Computed values

| crystal | symmetry | functional | remark | result | observed |
|---|---|---|---|---|---|
| scheelite-type MoSrO4 | I41/a, no. 88 | PBE | doubtful: it includes the strain energy of another functional's geometry | ΔEf -2.65 eV/atom | formation enthalpy = -371.3 kcal/mol (298 K) |
| Ag | - | PBE | - | electronic DOS in a window of about ±0.2 eV centered on the Fermi energy 0.271 states/eV per atom; mean carrier speed at the Fermi energy 14.12 10⁵ m/s | - |